Calculated properties

a Bi3Th5(10-12) slab (P6_3/mcm) was studied in r2SCAN+rVV10, where its γ_surf equals 1.1 J m⁻².